At the transition-state theory with Eckart tunneling on PBE0-D3(BJ)//ωB97X-D3(BJ) level, the gas-phase oxidative addition MoHCp(CO)2 + CH3CH2I → MoH(C2H5)CpI(CO)2 (remark: the same calculation in ωB97M-V missed its lab check on rates; may be far slower at low pressure; backside and radical paths weren't searched) shows a common logarithm of the high-pressure limiting rate coefficient in cm³ molecule⁻¹ s⁻¹ at 100 °C of -18.4, a common logarithm of the high-pressure limiting rate coefficient in cm³ molecule⁻¹ s⁻¹ at 200 °C of -17.9, a common logarithm of the high-pressure limiting rate coefficient in cm³ molecule⁻¹ s⁻¹ at 300 °C of -17.4 and a common logarithm of the high-pressure limiting rate coefficient in cm³ molecule⁻¹ s⁻¹ at 400 °C of -17.1.